When RbYAl$_{8}$ (space group C2/m, #12) (+1% biaxial strain in the (010) plane) is calculated with DFT (LDA), the longest distance from Rb to its first shell of neighbours is 4.317 Å and the strain normal to the (010) plane is -0.858 %.